Within r²SCAN with HSE06 band edges + a hydrogenic model with r²SCAN's band mass, Cl on the O site (ClO) in monoclinic WO3 (tungsten trioxide) in P21/c, monoclinic (Wyckoff site 4e with 2 W neighbors at an average distance of 1.97 Å, under the growth conditions most favorable to the defect, Δμ_Cl = -1.2 eV and Δμ_O = -2.3 eV relative to the elemental phases) (remark: not converged with the cell's size; not checked against measurements) is found to have an E_f(q = 0, EF = E_VBM) of 1.46 eV. Within hybrid DFT (HSE06), Ru on the Zr site (RuZr) in tetragonal ZrO2 (zirconia) in P42/nmc, tetragonal (chemical potentials referenced to the elemental phases) (remark: a hybrid suits this metal reservoir poorly; not checked against measurements) is found to have an E_f(q = -4, EF = E_VBM) of 24.75 eV. Within r²SCAN with HSE06 band edges, Zn on the Hf site (ZnHf) in orthorhombic ordered Hf0.5Zr0.5O2 in Cmmm, orthorhombic (under the most favourable growth conditions for the dopant, Δμ_Zn = -2.18 eV and Δμ_Hf = -9.21 eV relative to the elemental phases) (remark: the host itself is unstable; the chemical potentials are unsure; not checked against measurements) is found to have an E_f(q = +1, EF = E_VBM) of 3.35 eV, an E_f(q = -2, EF = E_VBM) of 5.54 eV and a formation energy with the Fermi level at midgap of 0.24 eV. Within r²SCAN with HSE06 band edges, Ga on the Al site (GaAl) in monoclinic ordered Sc0.125Al0.875N in Cm, monoclinic (ordered alloy, 2a site coordinated by 4 N at an average distance of 1.91 Å, under the growth conditions most favorable for this defect, Δμ_Ga = 0 eV and Δμ_Al = -1.96 eV relative to the elemental phases) (remark: the host itself is unstable; the chemical potentials are unsure; not checked against measurements) is found to have an E_f(q = 0, EF = E_VBM) of -0.01 eV, an E_f(q = -1, EF = E_VBM) of 5.57 eV, an E_f(q = -2, EF = E_VBM) of 11.02 eV and a formation energy with the Fermi level at midgap of -0.01 eV. Within hybrid DFT (HSE06), Au on the Si site (AuSi) in alpha-silicon nitride (6c site, 4 nitrogen neighbours, average distance 1.74 Å, chemical potentials fixed at the pure-element values) (remark: not checked against measurements) is found to have an E_f(q = -2, EF = E_VBM) of 15.05 eV and an E_f(q = -3, EF = E_VBM) of 18.63 eV. Within r²SCAN with HSE06 band edges, Hf on the Li site (HfLi) in ferroelectric lithium tantalate in R3c, rhombohedral (under the most favourable growth conditions for the dopant, Δμ_Hf = -2.6 eV and Δμ_Li = -1.49 eV relative to the elemental phases) (remark: not checked against measurements) is found to have an E_f(q = +3, EF = E_VBM) of -11.73 eV and a formation energy with the Fermi level at midgap of -3.57 eV. Mn in an interstitial position (Mn(i)) in anatase titanium dioxide in I41/amd, tetragonal (growth conditions chosen to minimise the dopant's formation energy, Mn chemical potential -0.32 eV referenced to the element) was studied in r²SCAN with HSE06 band edges (remark: a lower state may be missing; the defect may not keep this charge in a larger cell; an unsure finite-size correction; not checked against measurements), where its E_f(q = +7, EF = E_VBM) equals -11.32 eV. Within r²SCAN with HSE06 band edges, Mo in an interstitial position (Mo(i)) in AlAs (aluminum arsenide) (growth conditions chosen to minimise the dopant's formation energy, Mo chemical potential -0.12 eV referenced to the element) (remark: a lower state may be missing; an unsure finite-size correction; not checked against measurements) is found to have an E_f(q = +3, EF = E_VBM) of 1.63 eV. Na in an interstitial position (Na(i)) in zinc-blende cadmium sulfide in F-43m, cubic (growth conditions chosen to minimise the dopant's formation energy, Na chemical potential -1.21 eV referenced to the element) was studied in r²SCAN with HSE06 band edges (remark: a lower state may be missing; not checked against measurements), where its E_f(q = +1, EF = E_VBM) equals -0.97 eV and its formation energy with the Fermi level at midgap equals 0.09 eV. Within r²SCAN with HSE06 band edges + a hydrogenic model with r²SCAN's band mass, Ge on Ga's site in wurtzite GaN in P63mc (in the growth that favours it most, with chemical potentials relative to the elements of 0 eV for Ge and -0.27 eV for Ga) (remark: not checked against measurements) is found to have an E_f(q = 0, EF = E_VBM) of 1.77 eV. Within r²SCAN with HSE06 band edges, Cr in an interstitial position (Cr(i)) in ZnSe (zinc selenide) (growth conditions chosen to minimise the dopant's formation energy, Cr chemical potential 0 eV referenced to the element) (remark: a lower state may be missing; not checked against measurements) is found to have an E_f(q = +2, EF = E_VBM) of -0.27 eV, an E_f(q = +1, EF = E_VBM) of 0.48 eV and a formation energy with the Fermi level at midgap of 1.69 eV. A substitutional H atom (HSi) in Si (silicon) (under the most favourable growth conditions for the dopant, Δμ_H = -0.71 eV and Δμ_Si = 0 eV relative to the elemental phases) was studied in r²SCAN with HSE06 band edges (remark: the defect may not keep this charge in a larger cell; an unsure finite-size correction; not checked against measurements), where its E_f(q = -3, EF = E_VBM) equals 8.03 eV. Interstitial Zn in cubic SrTiO3 in Pm-3m (in the growth that favours it most, with chemical potentials relative to the elements of 0 eV for Zn) was studied in r²SCAN with HSE06 band edges + a hydrogenic model with r²SCAN's band mass (remark: a lower state may be missing; not checked against measurements), where its E_f(q = +1, EF = E_VBM) equals 1.92 eV and its E_f(q = 0, EF = E_VBM) equals 5.25 eV. Cu on As's site in monoclinic As2Se3 in P21/c (on the 4e site with 3 Se neighbours at a mean 2.43 Å, in the growth that favours it most, with chemical potentials relative to the elements of -0.31 eV for Cu and -0.24 eV for As) was studied in r²SCAN+rVV10 with HSE06 band edges (remark: the defect may not keep this charge in a larger cell; an unsure finite-size correction; not checked against measurements), where its E_f(q = -4, EF = E_VBM) equals 8.37 eV. As in an interstitial position (As(i)) in hexagonal molybdenum disilicide (growth conditions chosen to minimise the dopant's formation energy, As chemical potential -0.02 eV referenced to the element) was studied in r²SCAN with HSE06 band edges (remark: an unsure finite-size correction; a lower state may be missing; not checked against measurements), where its E_f(q = -1, EF = E_VBM) equals 9.67 eV and its formation energy with the Fermi level at midgap equals 9.40 eV. Within r²SCAN with HSE06 band edges, F on the C site (FC) in 4H-silicon carbide (Wyckoff 2b site with 4 Si neighbours, mean distance 1.88 Å, under the most favourable growth conditions, Δμ_F = -4.24 eV and Δμ_C = -0.59 eV relative to the elemental phases) (remark: an unsure finite-size correction; not checked against measurements) is found to have an E_f(q = +3, EF = E_VBM) of 0.65 eV. B on Si's site in zinc-blende GeSi in F-43m (in the growth that favours it most, with chemical potentials relative to the elements of -0.06 eV for B and 0 eV for Si) was studied in r²SCAN with HSE06 band edges (remark: not checked against measurements), where its E_f(q = -1, EF = E_VBM) equals 1.35 eV and its formation energy with the Fermi level at midgap equals 0.80 eV. La on B's site in h-BN in P63/mmc (in the growth that favours it most, with chemical potentials relative to the elements of -2.61 eV for La and -1.77 eV for B) was studied in r²SCAN+rVV10 with HSE06 band edges (remark: not converged with the cell's size; not checked against measurements), where its E_f(q = +1, EF = E_VBM) equals 3.77 eV, its E_f(q = 0, EF = E_VBM) equals 4.76 eV, its E_f(q = -1, EF = E_VBM) equals 9.74 eV and its formation energy with the Fermi level at midgap equals 4.76 eV. Within r²SCAN with HSE06 band edges, interstitial As in InAl7N8 in Cm (an ordered alloy, with chemical potentials relative to the elements of -0.78 eV for As) (remark: a lower state may be missing; not converged with the cell's size; not checked against measurements) is found to have an E_f(q = -1, EF = E_VBM) of 11.37 eV. C in an interstitial position (C(i)) in quartz (silica) in P3221, trigonal (growth conditions chosen to minimise the dopant's formation energy, C chemical potential 0 eV referenced to the element) was studied in r²SCAN with HSE06 band edges (remark: a lower state may be missing; an unsure finite-size correction; not checked against measurements), where its E_f(q = +4, EF = E_VBM) equals -1.41 eV. Within r²SCAN with HSE06 band edges, Fe in an interstitial position (Fe(i)) in rhombohedral ZnInGaO4 (indium gallium zinc oxide) in R3m, rhombohedral (growth conditions chosen to minimise the dopant's formation energy, Fe chemical potential 0 eV referenced to the element) (remark: a lower state may be missing; an unsure finite-size correction; not checked against measurements) is found to have an E_f(q = +4, EF = E_VBM) of -4.83 eV. Ca on the Zr site (CaZr) in orthorhombic perovskite lead zirconate in Pbam, orthorhombic (under the most favourable growth conditions for the dopant, Δμ_Ca = -5.67 eV and Δμ_Zr = -9.04 eV relative to the elemental phases) was studied in r²SCAN with HSE06 band edges (remark: not checked against measurements), where its E_f(q = -2, EF = E_VBM) equals 3.65 eV and its formation energy with the Fermi level at midgap equals -0.20 eV. Interstitial F in rhombohedral BaTiO3 in R3m (in the growth that favours it most, with chemical potentials relative to the elements of -3.37 eV for F) was studied in r²SCAN with HSE06 band edges (remark: a lower state may be missing; not checked against measurements), where its E_f(q = +1, EF = E_VBM) equals 0.85 eV, its E_f(q = 0, EF = E_VBM) equals 4.13 eV, its E_f(q = -1, EF = E_VBM) equals 6.16 eV and its formation energy with the Fermi level at midgap equals 2.83 eV. Within r²SCAN with HSE06 band edges, S on the O site (SO) in B-tantalum pentoxide (Wyckoff site 4e with 2 Ta neighbors at an average distance of 1.91 Å, under the growth conditions most favorable to the defect, Δμ_S = -0.18 eV and Δμ_O = -3.04 eV relative to the elemental phases) (remark: not checked against measurements) is found to have an E_f(q = +4, EF = E_VBM) of -6.47 eV, an E_f(q = +3, EF = E_VBM) of -4.19 eV, an E_f(q = +2, EF = E_VBM) of -2.76 eV, an E_f(q = +1, EF = E_VBM) of -0.65 eV, an E_f(q = 0, EF = E_VBM) of 1.27 eV and a formation energy with the Fermi level at midgap of 1.27 eV. Ta on the B site (TaB) in zinc-blende boron arsenide (under the most favourable growth conditions for the dopant, Δμ_Ta = -1.83 eV and Δμ_B = -0.24 eV relative to the elemental phases) was studied in r²SCAN with HSE06 band edges (remark: the defect may not keep this charge in a larger cell; an unsure finite-size correction; not checked against measurements), where its E_f(q = -3, EF = E_VBM) equals 12.49 eV. Within hybrid DFT (HSE06), Cl in an interstitial position (Cl(i)) in rhombohedral aluminum fluoride (chemical potentials referenced to the elemental phases) (remark: a lower state may be missing; not checked against measurements) is found to have an E_f(q = +1, EF = E_VBM) of 1.64 eV and an E_f(q = 0, EF = E_VBM) of 4.97 eV. Within r²SCAN with HSE06 band edges, F on the O site (FO) in A-type lanthanum oxide (Wyckoff position 1a, coordinated by 6 La and 6 O at 2.94 Å on average, most favourable growth limit, μ_F − μ_F(element) = -6.33 eV and μ_O − μ_O(element) = -6.12 eV) (remark: a lower state may be missing; not checked against measurements) is found to have an E_f(q = +1, EF = E_VBM) of -3.95 eV and a formation energy with the Fermi level at midgap of -1.31 eV. Within r²SCAN with HSE06 band edges, Au on Si's site in ZrSiO4 in I41/amd (in the growth that favours it most, with chemical potentials relative to the elements of 0 eV for Au and -7.11 eV for Si) (remark: not converged with the cell's size; not checked against measurements) is found to have an E_f(q = +1, EF = E_VBM) of 4.38 eV, an E_f(q = 0, EF = E_VBM) of 5.73 eV, an E_f(q = -1, EF = E_VBM) of 7.91 eV, an E_f(q = -2, EF = E_VBM) of 11.41 eV, an E_f(q = -3, EF = E_VBM) of 15.46 eV and a formation energy with the Fermi level at midgap of 4.68 eV. Within r²SCAN with HSE06 band edges, Re on the Ge site (ReGe) in tetragonal ordered Ge0.25Si0.75 in P-4m2, tetragonal (ordered alloy, under the most favorable growth conditions for the defect, Δμ_Re = -1.16 eV and Δμ_Ge = 0 eV relative to the elemental phases) (remark: the defect may not keep this charge in a larger cell; not checked against measurements) is found to have an E_f(q = -2, EF = E_VBM) of 5.93 eV. Ir on the W site (IrW) in 2H-tungsten disulfide in P63/mmc, hexagonal (under the most favourable growth conditions for the dopant, Δμ_Ir = -0.39 eV and Δμ_W = -1.54 eV relative to the elemental phases) was studied in r²SCAN+rVV10 with HSE06 band edges (remark: a lower state may be missing; not checked against measurements), where its E_f(q = -2, EF = E_VBM) equals 5.48 eV. Ti on the Ga site (TiGa) in CuAu-ordered Ga0.5Al0.5As in P-4m2, tetragonal (ordered alloy, under the most favorable growth conditions for the defect, Δμ_Ti = -1.32 eV and Δμ_Ga = -0.09 eV relative to the elemental phases) was studied in r²SCAN with HSE06 band edges (remark: the defect may not keep this charge in a larger cell; not checked against measurements), where its E_f(q = -2, EF = E_VBM) equals 5.91 eV. Si in an interstitial position (Si(i)) in InAs (indium arsenide) (growth conditions chosen to minimise the dopant's formation energy, Si chemical potential 0 eV referenced to the element) was studied in r²SCAN+rVV10 with HSE06 band edges (remark: a lower state may be missing; not checked against measurements), where its E_f(q = +3, EF = E_VBM) equals 2.37 eV, its E_f(q = +2, EF = E_VBM) equals 1.82 eV and its formation energy with the Fermi level at midgap equals 2.24 eV.